Calculated properties

When MoNi3 (Pmmn) (+0.8% biaxial strain in the (001) plane) is calculated with MACE-MPA-0 (machine-learned potential), the strain energy E$_s$ is 1.883 meV/atom and the average in-plane normal stress (+ tensile, − compressive) is 3.118 GPa. When HfMoVTe$_6$ (P3m1) is calculated with optB88-vdW (remark: doubtful: it includes the strain energy of another functional's geometry), the formation enthalpy is -0.35 eV per atom. We ran mBJ on ordered Pb$_3$Mo$_{0.5}$W$_{1.5}$O$_9$ (R3) (at the lattice parameters of Ba$_6$MoW$_3$O$_{18}$) and found that its theoretical energy band gap is 3.12 eV. When Ti2Mo5Co (Pmmm) is calculated with DFT (PBEsol), the electronic DOS in a window of about ±0.2 eV centered on the Fermi energy is 0.784 states/eV per atom, the degree of spin polarisation around E$_F$ is 10.60 %, the shear modulus (VRH average) is 90.29 GPa, the aggregate Young's modulus Y (VRH) is 239.6 GPa, the max. atomic spin moment m$_s$ is 0.852 μB and the Hill-averaged Poisson ratio is 0.327. When thiourea (P2$_1$2$_1$2) is calculated with vdW-DF-cx, the effective mass of electrons is 1.29 mₑ. When Y$_2$Sc$_2$Ge$_2$N (I4/mmm) is calculated with MS0 (remark: doubtful: it includes the strain energy of another functional's geometry), the formation enthalpy is -1.24 eV per atom. We ran MGGAC on WV3S2Se6 (P3m1) (on the lattice of WMo3S2Se6) and found that its electronic DOS in a window of about ±0.4 eV centered on the Fermi energy is 0.216 states/eV per atom, its degree of spin polarisation around E$_F$ is -3.35 % and its max. atomic spin moment m$_s$ is 1.143 μB. We ran MACE-MPA-0 (machine-learned potential) on PbZn4S3Te2 (I4/mmm) (remark: without LO-TO splitting) and found that its highest Γ-point phonon frequency is 288 cm^-1. We ran PET-OMat-S (machine-learned potential) on ordered Hf$_{0.5}$Zr$_{0.5}$MoN$_2$ (R3m) and found that its frequency of the lowest Γ-point optical mode (negative values denote imaginary frequencies) is 80.94 cm^-1. When Ba$_2$ScBiPb$_2$O$_9$ (Cmmm) is calculated with r2SCAN meta-GGA, the E$_{onset}$ (α = 10 μm⁻¹) is 2.644 eV, the optical reflectance for 589 nm light is 23.02 %, the optical constant n at 589 nm is 2.834, the optical constant k at λ = 589 nm is 0.166, the optical constant n at 193 nm is 2.029 and the optical constant k at λ = 193 nm is 0.942. We ran r2SCAN meta-GGA on indium oxide (C2/m) (at 2 GPa) and found that its hole effective mass (harmonic mean over directions) is 1.218 mₑ. When indium nitride (P4$_2$/mnm) (-1.5% biaxial (001) strain at constant perpendicular cell length) is calculated with AM05, the strain energy E$_s$ is 6.376 meV/atom and the average in-plane normal stress (+ tensile, − compressive) is -3.919 GPa. We ran PET-OMat-S (machine-learned potential) on Cr2Fe (Cmcm) (remark: without LO-TO splitting) and found that its highest Γ-point phonon frequency is 303 cm^-1. When Ta7Fe (I4/mmm) is calculated with DFT (PBEsol), the electronic DOS in a window of about ±0.2 eV centered on the Fermi energy is 0.896 states/eV per atom, the shear modulus (VRH average) is 68.80 GPa, the aggregate Young's modulus Y (VRH) is 186.5 GPa, the elastic tensor component C$_{11}$ is 302.3 GPa, the elastic tensor component C$_{12}$ is 172.8 GPa and the elastic tensor component C$_{13}$ is 167.3 GPa. We ran r2SCAN meta-GGA on Ta$_4$Mo$_2$C$_3$ (P3m1) and found that its ρ is 13.16 g/cm^3, its mean nearest-neighbor separation is 2.157 Å, its a-axis length is 3.098 Å, its lattice constant c is 14.45 Å and its ⟨d⟩ from the Mo site to its 3 NNs is 2.130 Å. When MgSe2 (P-3m1) is calculated with HSE03, the theoretical energy band gap is 0.00 eV.